Simulation summary

DFT-r2SCAN run on ordered Sc0.625Al0.375N (space group C2/m) finished: unit cell dimension a = 10.63 Å, lattice parameter b = 6.167 Å, lattice parameter c = 5.331 Å
DFT-PBE run on ordered Sn0.375Ge0.625 (space group P3m1), P_{Ge} center (site 2 of 5), 20% P substitution finished: unit cell dimension a = 4.348 Å, lattice parameter c = 13.64 Å, average nearest-neighbor distance at the 4-coordinate dopant site = 2.507 Å, volume change per atom = -1.785 %